DFT results

RbIn3I4 (space group Cmmm) / vdW-DF3-opt1 (remark: doubtful) / conduction-band effective mass 0.28 m0
AlCdGaSSe2Te (space group P1, no. 1) / DFT-PBEsol / conduction-band effective mass 0.17 m0
Cd3MgTe6Zn2 (space group Cm, no. 8) / DFT (r2SCAN) / conduction-band effective mass 0.12 m0
C2H8ClNOGe (space group P-1, no. 2), under an applied pressure of 1.5 GPa / r²SCAN+D3(BJ) / conduction-band effective mass 1.12 m0
Al3As2B2P3 (space group R3m, no. 160) / DFT-PBEsol / conduction-band effective mass 0.35 m0
FeH6Pb2 (space group Fm-3m, no. 225) / DFT-PBEsol / conduction-band effective mass 0.54 m0
Be4S5Zn (space group I-4m2, no. 119) / hybrid DFT (HSE06) (remark: doubtful) / conduction-band effective mass 0.42 m0
delafossite CuLaO2, under biaxial strain of -0.8% in the (10-10) plane / r²SCAN+D4 / conduction-band effective mass 0.71 m0
Br6GeK2 (space group I4/m, no. 87) / DFT-PBEsol / conduction-band effective mass 0.45 m0
Bi2PbSe2Te2 (space group P2/m, no. 10), uniaxial strain ε = -1.5% along [100] / revTPSS / conduction-band effective mass 0.25 m0
O3SnSr (space group Imma, no. 74), under biaxial strain of -2% in the (100) plane / DFT (r2SCAN) / conduction-band effective mass 0.34 m0
BiBr2I (space group C2/m, no. 12) / DFT (r2SCAN) / conduction-band effective mass 0.69 m0